Relaxed structures from a DFT study of the etch step (*O)SiCl3 + Cl2(g) → *OCl + SiCl4(g) (Cl2 breaking the last Si-O back bond; once the site has reacted with 2 HCl) on α-cristobalite SiO2(101) with 4.9 single silanols per nm²

They can include metastable forms, forms that only their symmetry keeps from distorting, and reference structures, such as a clean host or a free molecule. Many lattices were held, and may come from another functional. Learned potentials proposed many of the starting structures, and made any amorphous part.

A slab (3 Cl, 17 H, 63 O and 32 Si atoms), relaxed in r2SCAN+rVV10 with the first 40 atoms held:
115
Lattice="12.8567 0 0 -2.0524 12.6918 0 0 0 22.5" pbc="T T F"
H 7.08 2.814 6
H 3.353 5.987 6
H -0.375 9.16 6
H 8.755 12.333 6
H 1.73 0.184 6.474
H 10.859 3.357 6.474
H 7.132 6.53 6.474
H 3.405 9.703 6.474
O 5.86 1.102 7.332
O 2.133 4.275 7.332
O 11.262 7.448 7.332
O 7.535 10.621 7.332
Si 6.589 2.542 7.355
Si 2.862 5.715 7.355
Si -0.866 8.888 7.355
Si 8.264 12.061 7.355
Si 2.254 0.295 7.843
O 9.267 0.518 7.774
Si 11.383 3.467 7.843
O 5.539 3.691 7.774
Si 7.656 6.64 7.843
O 1.812 6.864 7.774
Si 3.929 9.813 7.843
O 10.941 10.037 7.774
O 0 2.816 7.898
O 9.129 5.989 7.898
O 5.402 9.162 7.898
O 1.675 12.335 7.898
Si 5.232 0.017 8.345
O 2.383 1.84 8.29
Si 1.505 3.19 8.345
O 11.512 5.013 8.29
Si 10.634 6.363 8.345
O 7.785 8.186 8.29
Si 6.907 9.536 8.345
O 4.058 11.358 8.29
O 7.806 2.577 8.414
O 4.078 5.75 8.414
O 0.351 8.923 8.414
O 9.481 12.096 8.414
Si 9.105 1.719 8.851
O 10.408 2.671 8.87
Si 5.378 4.893 8.852
O 6.679 5.849 8.862
Si 1.65 8.064 8.854
O 2.953 9.021 8.863
Si 10.778 11.237 8.852
O -0.776 12.193 8.862
O 1.54 3.878 9.801
O 10.658 7.051 9.804
O 6.955 10.154 9.828
O 5.254 0.612 9.851
O 5.204 4.298 10.341
O 1.46 7.48 10.348
O 10.553 10.675 10.348
O 8.912 1.128 10.363
H 5.486 12.032 10.845
O 0.107 2.239 11.217
Si 0.869 3.667 11.247
O 9.078 5.532 11.213
Si 9.952 6.893 11.241
O 1.569 11.737 11.201
Si 4.487 0.421 11.27
O 5.385 8.625 11.342
Si 6.215 10.004 11.257
O 5.202 11.278 11.382
O 3.538 1.705 11.543
O -0.164 4.869 11.563
O 8.992 8.149 11.558
Si 9.471 1.514 11.846
Si 5.676 4.563 11.87
Si 1.913 7.734 11.886
Si 11.026 10.918 11.879
O 9.607 3.106 12.032
O 10.912 0.859 12.12
O 7.154 3.969 12.142
O -0.402 10.219 12.128
O 5.77 6.144 12.173
O 3.371 7.113 12.173
O 2.021 9.315 12.197
O -1.637 12.49 12.194
Si 8.692 4.413 12.32
Si 1.134 10.658 12.341
Si 12.475 1.19 12.355
O 2.027 3.706 12.376
O 11.104 6.84 12.376
Si 4.917 7.497 12.422
O 7.353 10.064 12.4
H 4.17 12.391 12.412
O 5.528 0.376 12.512
Si 3.339 2.816 12.711
Si -0.426 5.979 12.719
Si 8.689 9.219 12.742
O 4.626 3.788 12.826
O 0.837 6.98 12.836
O 8.414 0.886 12.905
O 9.934 10.244 12.864
O -0.121 1.85 13.819
O 8.974 4.988 13.813
O 1.304 11.307 13.824
O 5.122 8.048 13.928
H 0.796 1.812 14.137
O 2.964 2.096 14.125
H 9.899 4.981 14.105
O -0.802 5.234 14.121
O 8.338 8.454 14.134
H 6.028 8.206 14.225
H 2.205 11.37 14.156
H -0.364 4.399 14.319
H 8.801 7.637 14.344
H 3.488 1.331 14.384
Si 8.135 0.707 14.48
Cl 5.283 11.559 14.809
Cl 6.851 2.121 15.137
Cl 9.874 0.858 15.502

A slab (3 Cl, 17 H, 63 O and 32 Si atoms), relaxed in r2SCAN+rVV10 with the first 40 atoms held:
115
Lattice="12.8567 0 0 -2.0524 12.6918 0 0 0 22.5" pbc="T T F"
H 7.08 2.814 6
H 3.353 5.987 6
H -0.375 9.16 6
H 8.755 12.333 6
H 1.73 0.184 6.474
H 10.859 3.357 6.474
H 7.132 6.53 6.474
H 3.405 9.703 6.474
O 5.86 1.102 7.332
O 2.133 4.275 7.332
O 11.262 7.448 7.332
O 7.535 10.621 7.332
Si 6.589 2.542 7.355
Si 2.862 5.715 7.355
Si -0.866 8.888 7.355
Si 8.264 12.061 7.355
Si 2.254 0.295 7.843
O 9.267 0.518 7.774
Si 11.383 3.467 7.843
O 5.539 3.691 7.774
Si 7.656 6.64 7.843
O 1.812 6.864 7.774
Si 3.929 9.813 7.843
O 10.941 10.037 7.774
O 0 2.816 7.898
O 9.129 5.989 7.898
O 5.402 9.162 7.898
O 1.675 12.335 7.898
Si 5.232 0.017 8.345
O 2.383 1.84 8.29
Si 1.505 3.19 8.345
O 11.512 5.013 8.29
Si 10.634 6.363 8.345
O 7.785 8.186 8.29
Si 6.907 9.536 8.345
O 4.058 11.358 8.29
O 7.806 2.577 8.414
O 4.078 5.75 8.414
O 0.351 8.923 8.414
O 9.481 12.096 8.414
Si 10.776 11.237 8.85
Si 9.105 1.719 8.853
O 10.409 2.671 8.87
Si 5.378 4.893 8.852
O 6.679 5.849 8.862
Si 1.65 8.065 8.855
O 2.953 9.022 8.864
O -0.775 12.189 8.865
O 1.549 3.879 9.802
O 10.669 7.051 9.803
O 6.946 10.155 9.829
O 5.257 0.602 9.852
O 5.202 4.299 10.342
O 10.529 10.671 10.34
O 8.919 1.134 10.368
O 1.459 7.497 10.356
H 5.458 12.035 10.927
O 0.157 2.204 11.21
Si 0.89 3.648 11.25
O 9.101 5.501 11.19
Si 9.961 6.869 11.235
Si 4.512 0.442 11.284
O 5.399 8.609 11.345
Si 6.218 9.997 11.263
O 1.603 11.75 11.268
O 5.186 11.248 11.421
O 3.544 1.723 11.51
O -0.163 4.832 11.568
O 8.989 8.114 11.557
Si 9.494 1.502 11.848
Si 5.682 4.556 11.87
Si 1.912 7.721 11.897
Si 11.029 10.885 11.863
O 10.943 0.853 12.095
O 9.618 3.092 12.069
O 7.162 3.961 12.129
O -0.392 10.176 12.051
O 5.775 6.135 12.183
O 3.374 7.104 12.167
O -1.622 12.451 12.206
Si 12.506 1.163 12.347
Si 8.698 4.403 12.314
O 2.007 9.294 12.268
O 2.041 3.701 12.386
O 11.112 6.816 12.371
Si 4.921 7.487 12.424
O 7.372 10.051 12.395
Si 1.127 10.646 12.352
O 5.56 0.48 12.514
H 4.124 12.422 12.539
Si 3.354 2.804 12.706
Si -0.424 5.947 12.719
Si 8.695 9.188 12.739
O 4.637 3.78 12.831
O 0.841 6.946 12.838
O 8.462 0.846 12.913
O 9.956 10.198 12.86
O -0.09 1.829 13.809
O 8.967 5.023 13.794
O 1.285 11.354 13.811
O 5.113 8.038 13.933
H 0.829 1.796 14.121
O 2.995 2.043 14.102
H 9.887 4.997 14.103
O -0.801 5.206 14.123
O 8.349 8.417 14.129
H 6.016 8.216 14.228
H 3.514 1.255 14.309
H -0.388 4.353 14.304
H 8.728 7.542 14.273
Si 8.217 0.688 14.496
H 1.324 10.782 14.582
Cl 5.3 11.582 14.851
Cl 7.016 2.165 15.172
Cl 9.99 0.779 15.47

A slab (3 Cl, 17 H, 63 O and 32 Si atoms), relaxed in r2SCAN+rVV10 with the first 40 atoms held:
115
Lattice="12.8567 0 0 -2.0524 12.6918 0 0 0 22.5" pbc="T T F"
H 7.08 2.814 6
H 3.353 5.987 6
H -0.375 9.16 6
H 8.755 12.333 6
H 1.73 0.184 6.474
H 10.859 3.357 6.474
H 7.132 6.53 6.474
H 3.405 9.703 6.474
O 5.86 1.102 7.332
O 2.133 4.275 7.332
O 11.262 7.448 7.332
O 7.535 10.621 7.332
Si 6.589 2.542 7.355
Si 2.862 5.715 7.355
Si -0.866 8.888 7.355
Si 8.264 12.061 7.355
Si 2.254 0.295 7.843
O 9.267 0.518 7.774
Si 11.383 3.467 7.843
O 5.539 3.691 7.774
Si 7.656 6.64 7.843
O 1.812 6.864 7.774
Si 3.929 9.813 7.843
O 10.941 10.037 7.774
O 0 2.816 7.898
O 9.129 5.989 7.898
O 5.402 9.162 7.898
O 1.675 12.335 7.898
Si 5.232 0.017 8.345
O 2.383 1.84 8.29
Si 1.505 3.19 8.345
O 11.512 5.013 8.29
Si 10.634 6.363 8.345
O 7.785 8.186 8.29
Si 6.907 9.536 8.345
O 4.058 11.358 8.29
O 7.806 2.577 8.414
O 4.078 5.75 8.414
O 0.351 8.923 8.414
O 9.481 12.096 8.414
Si 5.379 4.894 8.849
Si 9.105 1.719 8.851
O 10.408 2.671 8.87
O 6.679 5.85 8.861
Si 1.65 8.063 8.853
O 2.952 9.022 8.862
Si 10.778 11.236 8.853
O -0.778 12.194 8.861
O 1.537 3.871 9.805
O 10.661 7.056 9.802
O 6.96 10.156 9.827
O 5.247 0.615 9.854
O 5.208 4.296 10.337
O 1.467 7.467 10.342
O 10.553 10.672 10.348
O 8.912 1.125 10.363
H 5.537 12.071 10.849
O 0.085 2.251 11.23
O 9.075 5.551 11.213
Si 9.955 6.907 11.239
O 1.534 11.752 11.179
Si 4.477 0.418 11.272
Si 0.864 3.67 11.252
O 5.361 8.66 11.341
Si 6.217 10.022 11.254
O 5.229 11.316 11.373
O 3.561 1.718 11.577
O -0.156 4.883 11.566
O 8.998 8.165 11.553
Si 9.466 1.529 11.844
Si 5.685 4.588 11.858
Si 1.915 7.746 11.878
Si 11.021 10.919 11.88
O 9.612 3.122 12.004
O 10.898 0.863 12.136
O 7.157 3.987 12.142
O 5.778 6.173 12.135
O -0.412 10.213 12.139
O 3.371 7.128 12.182
O 2.014 9.33 12.157
O -1.646 12.494 12.182
Si 8.698 4.425 12.313
Si 1.123 10.669 12.328
Si 12.465 1.19 12.362
O 2.021 3.696 12.381
O 11.105 6.85 12.375
Si 4.918 7.516 12.416
O 7.349 10.068 12.402
H 4.169 12.339 12.371
O 5.512 0.305 12.52
Si 3.354 2.846 12.727
Si -0.421 5.995 12.719
Si 8.686 9.226 12.743
O 4.631 3.832 12.824
O 0.839 6.999 12.834
O 8.392 0.932 12.905
O 9.926 10.256 12.869
O -0.126 1.832 13.833
O 8.986 4.98 13.812
O 1.313 11.311 13.806
O 5.146 8.047 13.925
H 2.187 11.681 13.976
H 9.913 4.974 14.1
O -0.798 5.256 14.123
O 8.331 8.455 14.129
H 0.78 1.761 14.169
O 3.007 2.173 14.169
H 6.058 8.197 14.211
H -0.328 4.445 14.35
H 8.814 7.652 14.354
Si 8.103 0.774 14.48
H 3.684 1.638 14.594
Cl 5.344 11.603 14.849
Cl 6.739 2.141 15.091
Cl 9.815 1.062 15.518

A slab (3 Cl, 17 H, 63 O and 32 Si atoms), relaxed in r2SCAN+rVV10 with the first 40 atoms held:
115
Lattice="12.8567 0 0 -2.0524 12.6918 0 0 0 27.5" pbc="T T F"
H 7.08 2.814 6
H 3.353 5.987 6
H -0.375 9.16 6
H 8.755 12.333 6
H 1.73 0.184 6.474
H 10.859 3.357 6.474
H 7.132 6.53 6.474
H 3.405 9.703 6.474
O 5.86 1.102 7.332
O 2.133 4.275 7.332
O 11.262 7.448 7.332
O 7.535 10.621 7.332
Si 6.589 2.542 7.355
Si 2.862 5.715 7.355
Si -0.866 8.888 7.355
Si 8.264 12.061 7.355
Si 2.254 0.295 7.843
O 9.267 0.518 7.773
Si 11.383 3.467 7.843
O 5.539 3.691 7.773
Si 7.656 6.64 7.843
O 1.812 6.864 7.773
Si 3.929 9.813 7.843
O 10.941 10.037 7.773
O 0 2.816 7.898
O 9.129 5.989 7.898
O 5.402 9.162 7.898
O 1.675 12.335 7.898
Si 5.232 0.017 8.345
O 2.383 1.84 8.29
Si 1.505 3.19 8.345
O 11.512 5.013 8.29
Si 10.634 6.363 8.345
O 7.785 8.186 8.29
Si 6.907 9.536 8.345
O 4.058 11.358 8.29
O 7.806 2.577 8.414
O 4.078 5.75 8.414
O 0.351 8.923 8.414
O 9.481 12.096 8.414
Si 10.776 11.237 8.85
Si 9.105 1.719 8.854
O 10.408 2.671 8.87
Si 5.378 4.893 8.852
O 6.679 5.85 8.862
Si 1.65 8.065 8.854
O 2.953 9.022 8.865
O -0.775 12.189 8.865
O 1.547 3.878 9.803
O 10.667 7.05 9.804
O 6.947 10.156 9.828
O 5.257 0.602 9.852
O 5.201 4.298 10.341
O 10.53 10.671 10.34
O 8.92 1.135 10.369
O 1.457 7.495 10.354
H 5.454 12.031 10.927
O 0.159 2.203 11.214
O 9.104 5.497 11.192
Si 9.962 6.867 11.236
Si 4.51 0.441 11.283
Si 0.89 3.647 11.251
O 5.402 8.606 11.34
Si 6.218 9.995 11.262
O 1.602 11.749 11.267
O 5.184 11.244 11.42
O 3.543 1.722 11.507
O -0.163 4.831 11.571
O 8.988 8.111 11.559
Si 9.496 1.499 11.851
Si 5.682 4.553 11.869
Si 1.913 7.72 11.895
Si 11.029 10.883 11.865
O 10.945 0.851 12.097
O 9.617 3.088 12.076
O 7.162 3.959 12.126
O -0.392 10.174 12.053
O 5.775 6.132 12.184
O 3.375 7.102 12.16
O -1.62 12.449 12.209
Si 8.698 4.401 12.316
O 2.008 9.292 12.264
Si 12.508 1.161 12.351
O 2.042 3.703 12.386
O 11.113 6.816 12.372
Si 4.921 7.486 12.42
O 7.371 10.049 12.394
Si 1.128 10.644 12.351
O 5.557 0.478 12.514
H 4.119 12.418 12.541
Si 3.353 2.803 12.704
Si -0.423 5.947 12.72
Si 8.694 9.186 12.74
O 4.638 3.777 12.83
O 0.843 6.946 12.837
O 8.466 0.837 12.914
O 9.955 10.196 12.861
O -0.089 1.824 13.815
O 8.963 5.022 13.797
O 1.288 11.351 13.811
O 5.11 8.039 13.927
H 0.831 1.794 14.123
O 2.993 2.04 14.1
H 9.882 4.995 14.107
O -0.8 5.21 14.126
O 8.345 8.419 14.131
H 6.012 8.216 14.225
H 3.51 1.251 14.305
H -0.381 4.363 14.315
H 8.729 7.546 14.28
Si 8.21 0.68 14.496
H 1.316 10.778 14.581
Cl 5.299 11.572 14.848
Cl 6.999 2.156 15.155
Cl 9.974 0.78 15.487

A slab (5 Cl, 17 H, 63 O and 32 Si atoms), relaxed in r2SCAN+rVV10 with the first 40 atoms held:
117
Lattice="12.8567 0 0 -2.0524 12.6918 0 0 0 27.5" pbc="T T F"
H 7.08 2.814 6
H 3.353 5.987 6
H -0.375 9.16 6
H 8.755 12.333 6
H 1.73 0.184 6.474
H 10.859 3.357 6.474
H 7.132 6.53 6.474
H 3.405 9.703 6.474
O 5.86 1.102 7.332
O 2.133 4.275 7.332
O 11.262 7.448 7.332
O 7.535 10.621 7.332
Si 6.589 2.542 7.355
Si 2.862 5.715 7.355
Si -0.866 8.888 7.355
Si 8.264 12.061 7.355
Si 2.254 0.295 7.843
O 9.267 0.518 7.773
Si 11.383 3.467 7.843
O 5.539 3.691 7.773
Si 7.656 6.64 7.843
O 1.812 6.864 7.773
Si 3.929 9.813 7.843
O 10.941 10.037 7.773
O 0 2.816 7.898
O 9.129 5.989 7.898
O 5.402 9.162 7.898
O 1.675 12.335 7.898
Si 5.232 0.017 8.345
O 2.383 1.84 8.29
Si 1.505 3.19 8.345
O 11.512 5.013 8.29
Si 10.634 6.363 8.345
O 7.785 8.186 8.29
Si 6.907 9.536 8.345
O 4.058 11.358 8.29
O 7.806 2.577 8.414
O 4.078 5.75 8.414
O 0.351 8.923 8.414
O 9.481 12.096 8.414
Si 10.777 11.237 8.846
Si 9.106 1.719 8.854
O 10.409 2.675 8.867
Si 5.378 4.891 8.855
O 6.682 5.846 8.864
Si 1.65 8.066 8.854
O 2.955 9.018 8.866
O -0.774 12.189 8.868
O 5.246 0.643 9.831
O 1.549 3.857 9.813
O 10.674 7.026 9.814
O 6.905 10.172 9.828
O 10.537 10.644 10.329
O 8.935 1.162 10.372
O 5.197 4.303 10.35
O 1.448 7.507 10.358
O 0.145 2.167 11.214
O 9.158 5.418 11.206
Si 4.559 0.411 11.271
Si 0.896 3.601 11.259
Si 9.995 6.803 11.253
O 5.622 8.361 11.257
Si 6.245 9.862 11.266
O 1.754 11.665 11.281
O 5.097 10.973 11.533
O 3.464 1.576 11.551
O -0.151 4.783 11.596
O 9.005 8.029 11.591
Si 11.067 10.851 11.841
Si 9.504 1.446 11.858
Si 5.688 4.448 11.889
Si 1.945 7.688 11.891
O -0.342 10.162 12.019
O 10.946 0.783 12.111
O 7.185 3.866 12.088
O 3.422 7.074 12.076
H 6.591 0.463 12.191
O 9.64 3.022 12.174
O -1.603 12.416 12.186
Si 12.508 1.116 12.349
Si 8.708 4.338 12.331
O 5.767 5.989 12.349
O 2.038 9.245 12.325
O 5.661 0.54 12.449
O 2.054 3.635 12.391
O 11.154 6.778 12.382
Si 4.973 7.393 12.391
O 7.416 9.985 12.386
Si 1.176 10.612 12.36
H 4.661 10.935 12.392
Si 3.333 2.693 12.72
Si -0.385 5.908 12.74
Si 8.735 9.129 12.749
O 4.659 3.61 12.813
O 0.899 6.887 12.838
O 10.01 10.136 12.849
O 8.445 0.756 12.898
O -0.086 1.767 13.817
O 8.917 5.001 13.806
O 5.089 8.097 13.847
O 1.297 11.371 13.798
H 0.836 1.741 14.126
O 2.955 1.973 14.135
H 9.822 4.956 14.151
O -0.756 5.193 14.158
H 5.977 8.238 14.201
O 8.425 8.405 14.171
H 3.396 1.134 14.325
H 8.751 7.506 14.299
H -0.337 4.346 14.351
Si 8.234 0.59 14.493
H 0.937 10.927 14.572
Cl 5.307 11.488 14.857
Cl 7.049 2.069 15.186
Cl 11.021 11.154 15.29
Cl 10.02 0.663 15.437
Cl -0.887 12.319 16.606

A slab (5 Cl, 17 H, 63 O and 32 Si atoms), relaxed in r2SCAN+rVV10 with the first 40 atoms held:
117
Lattice="12.8567 0 0 -2.0524 12.6918 0 0 0 27.5" pbc="T T F"
H 7.08 2.814 6
H 3.353 5.987 6
H -0.375 9.16 6
H 8.755 12.333 6
H 1.73 0.184 6.474
H 10.859 3.357 6.474
H 7.132 6.53 6.474
H 3.405 9.703 6.474
O 5.86 1.102 7.332
O 2.133 4.275 7.332
O 11.262 7.448 7.332
O 7.535 10.621 7.332
Si 6.589 2.542 7.355
Si 2.862 5.715 7.355
Si -0.866 8.888 7.355
Si 8.264 12.061 7.355
Si 2.254 0.295 7.843
O 9.267 0.518 7.773
Si 11.383 3.467 7.843
O 5.539 3.691 7.773
Si 7.656 6.64 7.843
O 1.812 6.864 7.773
Si 3.929 9.813 7.843
O 10.941 10.037 7.773
O 0 2.816 7.898
O 9.129 5.989 7.898
O 5.402 9.162 7.898
O 1.675 12.335 7.898
Si 5.232 0.017 8.345
O 2.383 1.84 8.29
Si 1.505 3.19 8.345
O 11.512 5.013 8.29
Si 10.634 6.363 8.345
O 7.785 8.186 8.29
Si 6.907 9.536 8.345
O 4.058 11.358 8.29
O 7.806 2.577 8.414
O 4.078 5.75 8.414
O 0.351 8.923 8.414
O 9.481 12.096 8.414
Si 9.104 1.721 8.848
Si 10.777 11.238 8.846
O 10.41 2.673 8.868
Si 5.379 4.892 8.851
O 6.682 5.846 8.865
Si 1.65 8.066 8.855
O 2.953 9.02 8.866
O -0.772 12.188 8.868
O 5.267 0.632 9.84
O 1.54 3.853 9.815
O 10.667 7.004 9.823
O 6.929 10.148 9.835
O 5.197 4.294 10.341
O 10.537 10.661 10.334
O 8.896 1.158 10.352
O 1.446 7.508 10.359
O 0.134 2.153 11.208
O 9.179 5.351 11.219
Si 4.581 0.488 11.291
Si 0.871 3.596 11.253
Si 9.98 6.76 11.255
O 5.502 8.473 11.276
Si 6.249 9.914 11.286
O 1.807 11.729 11.382
O 3.449 1.649 11.483
O -0.184 4.775 11.58
O 8.972 7.971 11.586
O 5.189 11.071 11.648
Si 11.065 10.846 11.85
Si 9.429 1.378 11.861
Si 5.661 4.495 11.88
Si 1.924 7.69 11.897
O -0.319 10.206 11.993
O 10.913 0.763 12.055
O 7.141 3.891 12.137
O 3.393 7.068 12.113
H 5.616 11.847 12.066
O 9.554 2.947 12.24
O -1.643 12.407 12.247
Si 12.461 1.111 12.331
O 5.77 6.055 12.264
O 2.025 9.245 12.332
O 2.005 3.641 12.407
Si 8.683 4.303 12.357
O 11.13 6.761 12.395
Si 4.939 7.437 12.392
O 7.444 9.962 12.39
Si 1.194 10.629 12.386
H 6.554 0.711 12.492
O 5.588 0.789 12.515
Si 3.316 2.727 12.692
Si -0.403 5.894 12.734
Si 8.752 9.085 12.743
O 8.409 0.558 12.841
O 4.602 3.702 12.811
O 0.869 6.886 12.833
O 10.035 10.077 12.837
O -0.206 1.781 13.809
O 8.907 4.985 13.826
O 5.095 8.058 13.883
O 1.262 11.314 13.87
O 2.977 1.96 14.095
H 9.824 4.973 14.142
O -0.758 5.163 14.15
H 3.426 1.117 14.237
H 0.699 1.739 14.155
H 5.996 8.206 14.197
O 8.432 8.355 14.163
H -0.366 4.295 14.304
H 8.715 7.437 14.26
Cl 7.514 12.577 14.451
H 0.938 10.786 14.605
Cl 4.427 11.493 14.877
Cl 7.113 2.129 15.141
Si 7.675 0.254 15.519
Cl 8.777 11.788 16.02
Cl 8.057 0.059 17.476

A slab (5 Cl, 17 H, 63 O and 32 Si atoms), relaxed in r2SCAN+rVV10 with the first 40 atoms held:
117
Lattice="12.8567 0 0 -2.0524 12.6918 0 0 0 27.5" pbc="T T F"
H 7.08 2.814 6
H 3.353 5.987 6
H -0.375 9.16 6
H 8.755 12.333 6
H 1.73 0.184 6.474
H 10.859 3.357 6.474
H 7.132 6.53 6.474
H 3.405 9.703 6.474
O 5.86 1.102 7.332
O 2.133 4.275 7.332
O 11.262 7.448 7.332
O 7.535 10.621 7.332
Si 6.589 2.542 7.355
Si 2.862 5.715 7.355
Si -0.866 8.888 7.355
Si 8.264 12.061 7.355
Si 2.254 0.295 7.843
O 9.267 0.518 7.773
Si 11.383 3.467 7.843
O 5.539 3.691 7.773
Si 7.656 6.64 7.843
O 1.812 6.864 7.773
Si 3.929 9.813 7.843
O 10.941 10.037 7.773
O 0 2.816 7.898
O 9.129 5.989 7.898
O 5.402 9.162 7.898
O 1.675 12.335 7.898
Si 5.232 0.017 8.345
O 2.383 1.84 8.29
Si 1.505 3.19 8.345
O 11.512 5.013 8.29
Si 10.634 6.363 8.345
O 7.785 8.186 8.29
Si 6.907 9.536 8.345
O 4.058 11.358 8.29
O 7.806 2.577 8.414
O 4.078 5.75 8.414
O 0.351 8.923 8.414
O 9.481 12.096 8.414
Si 9.11 1.724 8.843
Si 5.378 4.893 8.85
Si 10.776 11.237 8.85
O 10.408 2.681 8.865
O 6.682 5.845 8.865
Si 1.65 8.066 8.855
O 2.954 9.019 8.865
O -0.774 12.189 8.867
O 5.266 0.622 9.849
O 1.508 3.827 9.827
O 10.673 7.016 9.815
O 6.927 10.143 9.838
O 8.952 1.159 10.35
O 5.183 4.301 10.339
O 10.535 10.659 10.337
O 1.442 7.505 10.356
O 9.113 5.415 11.19
Si 9.951 6.803 11.233
Si 4.53 0.475 11.28
O 0.024 2.186 11.261
Si 0.82 3.6 11.263
O 5.484 8.462 11.276
Si 6.214 9.908 11.273
O 1.698 11.745 11.334
O 3.43 1.673 11.437
O 8.96 8.037 11.528
O -0.2 4.816 11.568
O 5.108 11.036 11.586
H 5.45 11.912 11.828
Si 9.404 1.44 11.877
Si 5.63 4.504 11.881
Si 1.899 7.71 11.898
Si 11.024 10.863 11.865
O 7.117 3.91 12.134
O 3.363 7.086 12.14
O -0.368 10.219 12.052
O 10.836 0.791 12.241
O 9.547 3.019 12.194
O -1.701 12.432 12.233
Si 8.653 4.359 12.332
O 5.729 6.057 12.284
O 1.994 9.269 12.309
Si 12.41 1.13 12.405
O 1.966 3.631 12.409
O 11.084 6.78 12.39
Si 4.912 7.448 12.41
O 7.391 9.976 12.4
Si 1.158 10.648 12.384
O 5.507 0.665 12.55
H 6.471 0.806 12.517
Si 3.284 2.72 12.67
Si -0.439 5.926 12.726
Si 8.712 9.101 12.729
O 8.226 0.717 12.755
O 4.576 3.69 12.802
O 0.828 6.922 12.832
O 9.974 10.113 12.846
O 8.886 5.045 13.798
O -0.161 1.775 13.875
O 5.076 8.079 13.892
O 1.285 11.349 13.855
O 2.953 1.927 14.06
H 9.803 5.025 14.114
O -0.8 5.189 14.137
H 8.658 7.365 14.148
O 8.411 8.298 14.11
H 3.41 1.085 14.192
H 0.77 1.755 14.151
H 5.969 8.27 14.205
H -0.367 4.349 14.326
Cl 6.712 12.288 14.296
H 1.194 10.776 14.62
Cl 6.961 2.391 14.968
Si 7.706 0.757 15.827
Cl 7.27 10.879 15.918
Cl 4.187 12.259 16.486
Cl 9.059 1.274 17.208

A slab (5 Cl, 17 H, 63 O and 32 Si atoms), relaxed in r2SCAN+rVV10 with the first 40 atoms held:
117
Lattice="12.8567 0 0 -2.0524 12.6918 0 0 0 27.5" pbc="T T F"
H 7.08 2.814 6
H 3.353 5.987 6
H -0.375 9.16 6
H 8.755 12.333 6
H 1.73 0.184 6.474
H 10.859 3.357 6.474
H 7.132 6.53 6.474
H 3.405 9.703 6.474
O 5.86 1.102 7.332
O 2.133 4.275 7.332
O 11.262 7.448 7.332
O 7.535 10.621 7.332
Si 6.589 2.542 7.355
Si 2.862 5.715 7.355
Si -0.866 8.888 7.355
Si 8.264 12.061 7.355
Si 2.254 0.295 7.843
O 9.267 0.518 7.773
Si 11.383 3.467 7.843
O 5.539 3.691 7.773
Si 7.656 6.64 7.843
O 1.812 6.864 7.773
Si 3.929 9.813 7.843
O 10.941 10.037 7.773
O 0 2.816 7.898
O 9.129 5.989 7.898
O 5.402 9.162 7.898
O 1.675 12.335 7.898
Si 5.232 0.017 8.345
O 2.383 1.84 8.29
Si 1.505 3.19 8.345
O 11.512 5.013 8.29
Si 10.634 6.363 8.345
O 7.785 8.186 8.29
Si 6.907 9.536 8.345
O 4.058 11.358 8.29
O 7.806 2.577 8.414
O 4.078 5.75 8.414
O 0.351 8.923 8.414
O 9.481 12.096 8.414
Si 9.11 1.724 8.837
Si 5.379 4.893 8.849
Si 10.778 11.237 8.849
O 10.408 2.68 8.867
O 6.682 5.846 8.864
Si 1.651 8.065 8.854
O 2.953 9.02 8.866
O -0.774 12.19 8.866
O 5.246 0.625 9.848
O 1.525 3.856 9.812
O 10.658 7.018 9.819
O 6.91 10.159 9.831
O 8.964 1.148 10.349
O 5.205 4.287 10.336
O 1.452 7.488 10.35
O 10.543 10.661 10.338
O 0.103 2.185 11.24
O 9.104 5.453 11.233
Si 4.528 0.463 11.287
Si 0.855 3.62 11.253
Si 9.963 6.828 11.256
O 5.562 8.423 11.27
Si 6.222 9.907 11.277
O 1.707 11.735 11.366
O 3.441 1.667 11.47
O -0.193 4.807 11.571
O 8.989 8.068 11.58
O 5.052 10.97 11.585
Si 9.52 1.48 11.821
Si 5.676 4.476 11.873
Si 1.937 7.685 11.885
Si 11.063 10.863 11.857
O -0.345 10.181 12.029
O 9.628 3.05 12.139
O 7.158 3.858 12.121
O 3.408 7.065 12.101
H 5.259 11.758 12.1
O 10.925 0.803 12.182
O -1.617 12.431 12.211
Si 8.681 4.352 12.344
O 5.779 6.025 12.281
O 2.028 9.244 12.293
H 6.419 1.033 12.433
Si 12.499 1.13 12.386
O 2.008 3.674 12.389
O 11.119 6.791 12.391
Si 4.958 7.417 12.393
O 7.405 10.031 12.383
Si 1.176 10.611 12.393
O 5.563 0.595 12.528
O 8.321 0.753 12.73
Si 3.302 2.742 12.68
Si -0.413 5.924 12.728
Si 8.721 9.169 12.743
O 4.626 3.664 12.796
O 0.874 6.897 12.827
O 10.003 10.156 12.855
O 8.898 4.969 13.835
O -0.088 1.776 13.853
O 5.107 8.035 13.881
O 1.288 11.272 13.878
H 0.838 1.753 14.147
O 2.933 2.008 14.089
O -0.776 5.199 14.143
H 9.809 4.941 14.164
H 6 8.239 14.186
O 8.377 8.429 14.151
H 8.758 7.558 14.31
Cl 8.519 0.939 14.406
H 3.515 1.299 14.392
H -0.321 4.375 14.353
H 1.204 10.679 14.63
Cl 6.086 3.534 15.791
Cl 5.251 0.339 16.004
Si 6.111 1.902 16.965
Cl 8.032 1.413 17.422
Cl 5.114 2.264 18.683
